r2SCAN meta-GGA predicts that rhombohedral AlAsCdTe [R3m, No. 160] has a CBM effective mass of 0.10 m0. PET-MAD-S 1.6 (machine-learned potential) gives orthorhombic BaGePdZn$_2$ [Imm2, No. 44] (at 2 GPa) (remark: without LO-TO splitting) a highest Γ-point phonon frequency of 212 cm^-1. OFR2 predicts that orthorhombic AlAsB$_3$P$_3$ [Amm2, No. 38] (at 1.5 GPa) has an average DOS within approximately ±0.2 eV of the Fermi level of 0.022 states/eV per atom. rev-vdW-DF2 predicts that HfZr2N [Immm] (remark: doubtful: it includes the strain energy of another functional's geometry) has a formation energy per atom of -1.02 eV/atom. rSCAN predicts that tetragonal Hf$_2$RuV [P4/mmm, No. 123] (remark: not the ground state) has an average DOS within approximately ±0.2 eV of the Fermi level of 0.539 states/eV per atom, an average Fermi velocity of 3.171 10⁵ m/s, a spin polarization around the Fermi energy of -59.93 % and a maximum local spin moment of 2.032 μB. HSE06 hybrid DFT predicts that rhombohedral Ca$_2$O$_5$Zn$_3$ [R3m, No. 160] has a ρ$_{calc}$ of 4.210 g/cm^3, a nearest-neighbor distance averaged over all atoms of 2.015 Å, a cell parameter a of 3.408 Å, a unit cell dimension c of 41.91 Å and a Ca-site bond length averaged over the 4 nearest neighbours of 2.179 Å. RS-DDH gives orthorhombic OPdRb$_2$Se [Imm2, No. 44] a calculated electronic band gap of 2.64 eV. DFT (PBEsol) predicts that Rh3NiAl4 [P4/mmm] has an atomic volume of 12.8 Å³ per atom. HSE12s+SOC gives tetragonal MgPbV [P4/nmm, No. 129] (at 4 GPa) an average DOS within approximately ±0.2 eV of the Fermi level of 0.343 states/eV per atom. DFT (PBEsol) predicts that tetragonal AuTa [P4/mmm, No. 123] has an atomic volume of 17.0 Å³ per atom. r2SCAN meta-GGA gives tetragonal GaIn$_2$P$_3$ [I$\bar{4}$m2, No. 119] (ε$_{biax}$ = -0.75% in the (001) plane) a calculated electronic band gap of 1.25 eV. DFT (PBEsol) gives orthorhombic BiPtTe [Pmn2$_1$, No. 31] an atomic volume of 25.8 Å³ per atom. PET-OMAD-S (machine-learned potential) predicts that trigonal Al$_5$InSb$_6$ [P3m1, No. 156] has a formation energy per atom of -0.10 eV/atom. HSE06 hybrid DFT predicts that trigonal AlB$_5$N$_6$ [P3m1, No. 156] (at 2.5 GPa) has a calculated electronic band gap of 4.84 eV. HSE06 hybrid DFT gives beta-triberyllium dinitride (ε$_{biax}$ = +1.2% in the (0001) plane) (remark: without LO-TO splitting) a highest Γ-point phonon frequency of 1143 cm^-1. r2SCAN meta-GGA gives HgZn3Se3Te [R3m] a CBM effective mass of 0.07 m0. r2SCAN meta-GGA predicts that Hf2N [I41/amd] has a ρ$_{calc}$ of 13.21 g/cm^3, a nearest-neighbor distance averaged over all atoms of 2.215 Å, a cell parameter a of 4.458 Å, a unit cell dimension c of 9.385 Å and a shortest interatomic distance involving Hf of 2.215 Å. r2SCAN+SOC gives tetragonal Cu$_2$MgSe$_4$Si [I$\bar{4}$2m, No. 121] a formation energy per atom of -0.64 eV/atom. HSE06+BSE predicts that trigonal Cs$_3$F$_2$I [P$\bar{3}$m1, No. 164] has a n(589 nm) with excitonic effects of 1.795. HSE12s gives tetragonal Co$_4$Ga$_3$Ge [P4/mmm, No. 123] (uniaxial [110] strain of +0.5%) a calculated electronic band gap of 0.00 eV. AM05 gives orthorhombic AlCo$_3$Mn$_2$ [Cmmm, No. 65] a total magnetic moment per atom of 1.34 μB per atom. r2SCAN+rVV10+SOC gives Mg3Zn5S5Te3 [P3m1] (remark: doubtful: it includes the strain energy of another functional's geometry) a formation energy per atom of -0.99 eV/atom. HSE06 hybrid DFT predicts that orthorhombic C$_4$HfNbTi$_2$ [Cmmm, No. 65] has a calculated electronic band gap of 0.00 eV. r2SCAN meta-GGA gives tetragonal GaGeKS$_4$ [I$\bar{4}$, No. 82] a calculated electronic band gap of 3.30 eV. rev-vdW-DF2 gives SnPtS2Se2 [P-3m1] a bulk elastic modulus of 42 GPa. HSE06 hybrid DFT predicts that orthorhombic Cu$_3$Ni$_3$Sn$_2$ [Fmmm, No. 69] ((100)-plane biaxial strain: +3%, cell clamped out of plane) has an average DOS within approximately ±0.2 eV of the Fermi level of 0.393 states/eV per atom, a strain-induced change in total energy of 19.18 meV/atom and an average of the two in-plane principal stresses (tension taken as positive) of 7.036 GPa. DFT-LDA predicts that Cs2NaAlBr3F3 [Fmm2] has an atomic volume of 24.7 Å³ per atom. Stillinger-Weber (force field) predicts that rhombohedral Cd$_3$HgTe$_7$Zn$_3$ [R3m, No. 160] has a lowest Γ-point phonon frequency excluding acoustic modes (imaginary reported as negative) of 19.75 cm^-1. DFT (PBEsol) gives monoclinic N$_4$SiSnZn$_2$ [Pm, No. 6] (remark: without LO-TO splitting) a highest Γ-point phonon frequency of 906 cm^-1. r2SCAN meta-GGA predicts that AgCuIn2SeSTe2 [P1] has an atomic volume of 28.1 Å³ per atom. EAM (force field) gives hexagonal AgPt [P$\bar{6}$m2, No. 187] (remark: without LO-TO splitting) a highest Γ-point phonon frequency of 176 cm^-1. TASK predicts that rhombohedral CdN$_2$Si [R$\bar{3}$m, No. 166] has an average DOS within approximately ±0.2 eV of the Fermi level of 0.098 states/eV per atom.